Calculated properties

Ta(NMe2)5 adsorbed on amorphous SiO2 with 4.1 OH per nm², coverage 0.69 per nm², intact by r2SCAN+rVV10 (remark: one small patch, and a learned potential made the glass; the surface is metastable, as it has a lower form; at best metastable, as a reacted form is lower in r2SCAN+rVV10) => smallest H-acceptor separation among surface-donated O-H···N hydrogen bonds 1.68 Å, largest change in Ta–N bond distance upon adsorption 0.076 Å, largest change in C–N bond distance upon adsorption 0.016 Å
HfO₂(001) (monoclinic, clean surface), C atom (bonded to 3 H and C) of intact adsorbed EtSH, adsorption density 0.95 nm⁻² by r2SCAN+rVV10 (remark: the surface is metastable, as it has a lower form; at best metastable, as a reacted form is lower) => interatomic distance between bonded C and H atoms 1.09 Å, d_C-C 1.52 Å, height along the surface normal, measured from the adsorbate-free slab's topmost heavy atom 3.1 Å
amorphous InGaZnO₄ (a-InGaZnO₄), O atom (bonded to 3 In and 1 Zn; 3.92 Å from the defect) at interstitial H (charge -1; as H on metal; nearest metals In at 1.9 Å, In at 2.0 Å, Zn at 3.3 Å, Zn at 3.3 Å and Ga at 3.3 Å) by HSE06 on r2SCAN geometries (remark: such values missed their lab check; a learned potential made the glass; usually not the lowest form at this charge) => ¹⁷O quadrupolar coupling constant C_Q 3.64 MHz
interstitial C at the asymmetric 86° grain boundary (8 -9 1 5)/(4 -3 -1 -15) in hcp Ru, site ranked 80 of 84 from the most stable by a learned potential, 0.97 solute atoms per nm² by PBEsol + Landauer transport (remark: the same calculation in r2SCAN missed its lab check on pure metals' clean boundaries) => Δγ_GB (specific resistance change from the clean GB) 0.041 fΩ m², AR 0.857 fΩ m², mean electron reflectivity seen from the (8 9̄ 1 5) grain 55.4 %, mean electron reflectivity seen from the (4 3̄ 1̄ 1̄5) grain 61.2 %, specific Landauer conductance (per unit area) 0.6806 ×10¹⁵ S/m²